At the TPSS level, monoclinic Al$_{3}$InO$_{6}$ in No. 12 shows a formation energy of -2.64 eV/atom. According to rVV10, tetragonal CoFe$_{2}$YC in No. 123 (remark: doubtful: it includes the strain energy of another functional's geometry) has a formation energy of -0.04 eV/atom. According to DFT-HSE06, cubic AlZnAgPd in No. 216 has a formation energy of -0.48 eV/atom. At the DFT-HSE06 level, orthorhombic Zn$_{3}$BeTeS$_{3}$ in No. 38 shows a formation energy of -0.84 eV/atom. At the DFT-PBEsol level, AgNi3Au3In3 in P3m1 shows a formation energy of -0.04 eV/atom. According to MACE-MPA-0 (machine-learned potential), monoclinic Pb$_{11}$SnCu$_{2}$Ni$_{6}$ in No. 6 has a formation energy of 0.10 eV/atom. According to DFT-r2SCAN, tetragonal CaC$_{2}$ in No. 139 (remark: doubtful: it includes the strain energy of another functional's geometry) has a formation energy of -0.21 eV/atom. Measurements on it find a formation enthalpy of -59.8 kJ/mol (C11, 298 K). At the DFT-PBEsol level, PdPtTi2 in Pm shows a formation energy of -0.77 eV/atom. According to SCAN+rVV10, monoclinic InSeF in No. 12 has a formation energy of -1.55 eV/atom. According to PET-OMat-S (machine-learned potential), tetragonal FePd$_{2}$Co$_{2}$ in No. 107 has a formation energy of -0.02 eV/atom. According to r2SCAN+D3(BJ), HgInBr4 in P-1 has a formation energy of -0.98 eV/atom. At the DFT (LDA) level, rhombohedral ReBaF$_{6}$ in No. 148 (remark: doubtful: it includes the strain energy of another functional's geometry) shows a formation energy of -2.86 eV/atom.